When Ni5GeSi [P4/mmm] is calculated with DFT-r2SCAN, the V/N is 11.5 Å³ per atom.

We ran HSE06+D3(BJ) on 2H-NbS2 [P63/mmc] and found that its V/N is 18.3 Å³ per atom.

We ran DFT-PBEsol on Y2Ir2Co [Immm] (at 10 GPa) and found that its V/N is 17.6 Å³ per atom.

We ran rev-vdW-DF2 on Mn2GeBr6 [P-31c] and found that its V/N is 27.4 Å³ per atom.

When Co3CuAl4 [P2/m] (+2.4% uniaxial strain along [001]) is calculated with PET-OMat-S (machine-learned potential), the V/N is 12.4 Å³ per atom.

When In3GaTe2Se2 [R3m] (biaxial ε∥ = +2.4%, (0001) plane) is calculated with rev-vdW-DF2, the V/N is 32.5 Å³ per atom.

When UCuSb2 [P4/nmm] is calculated with DFT-HSE06, the V/N is 22.8 Å³ per atom.

When cobalt digermanide [Cmce] (biaxial ε∥ = +3%, (100) plane) is calculated with DFT-PBEsol, the V/N is 14.5 Å³ per atom.